Simulation summary

crystal & system & method & remark & result \\
\hline
an adlayer of atomic Ti on Si-terminated C54-TiSi2(111) & 1.36 nm² cell & rev-vdW-DF2 & not checked against measurements; the surface itself rearranges; lies above a mixture of thinner and denser layers in rev-vdW-DF2; the program warned about an electronic state; may be far too high, as forms that rebuild the surface were set aside & adsorbate formation energy averaged over the layer, 5.9 nm⁻², taking Ti(s) as the zero of energy for Ti -0.13 eV \\
atomic silicon overlayer on the iridium (211) surface & 1.09 nm² cell & RPBE//rev-vdW-DF2 & - & average formation energy per adsorbate at a coverage of 0.9 nm⁻², relative to gas-phase SiH4 and H2 -2.07 eV; average formation energy per adsorbate at a coverage of 3.7 nm⁻², relative to gas-phase SiH4 and H2 -1.89 eV; average formation energy per adsorbate at a coverage of 5.5 nm⁻², relative to gas-phase SiH4 and H2 -1.64 eV; average formation energy per adsorbate at a coverage of 7.3 nm⁻², relative to gas-phase SiH4 and H2 -1.44 eV; average formation energy per adsorbate at a coverage of 9.1 nm⁻², relative to gas-phase SiH4 and H2 -1.30 eV; average formation energy per adsorbate at a coverage of 11.0 nm⁻², relative to gas-phase SiH4 and H2 -1.15 eV \\
an adlayer of EtCp on Ru(0001) & 1.59 nm² cell & optB88-vdW//rev-vdW-DF2 & not checked against measurements & average formation energy per adsorbate at a coverage of 0.6 nm⁻², relative to gas-phase CH4 and H2 4.62 eV; average formation energy per adsorbate at a coverage of 1.3 nm⁻², relative to gas-phase CH4 and H2 4.70 eV; average formation energy per adsorbate at a coverage of 1.9 nm⁻², relative to gas-phase CH4 and H2 4.76 eV; average formation energy per adsorbate at a coverage of 2.5 nm⁻², relative to gas-phase CH4 and H2 4.81 eV; average formation energy per adsorbate at a coverage of 3.1 nm⁻², relative to gas-phase CH4 and H2 5.35 eV; average formation energy per adsorbate at a coverage of 4.4 nm⁻², relative to gas-phase CH4 and H2 6.05 eV \\
atomic H adlayer on Si-terminated HfSi(210) (b < c < a) & 1.07 nm² cell & optB88-vdW//rev-vdW-DF2 & not checked against measurements & ΔEf per adsorbate at 0.9 nm^-2 vs. H2(g), mean -0.21 eV; ΔEf per adsorbate at 3.7 nm^-2 vs. H2(g), mean -0.21 eV; ΔEf per adsorbate at 5.6 nm^-2 vs. H2(g), mean -0.21 eV; ΔEf per adsorbate at 7.5 nm^-2 vs. H2(g), mean -0.19 eV; ΔEf per adsorbate at 13.1 nm^-2 vs. H2(g), mean -0.15 eV; ΔEf per adsorbate at 15.0 nm^-2 vs. H2(g), mean -0.15 eV \\